First-principles data

compound & symmetry & functional & long-wavelength refractive index & electronic part of the relative permittivity (ε$_{el}$) & n at 589 nm & direct absorption onset at α = 1 μm⁻¹ [eV] & calculated offset of the absorption onset above the band gap [eV] & direct absorption onset at α = 10 μm⁻¹ [eV] \\
\hline
Cs2AgSbI6 & Fm-3m & r2SCAN+rVV10 shifted to the HSE06 gap & 2.62 & 6.85 & 3.75 & 2.01 & 1.16 & 2.02 \\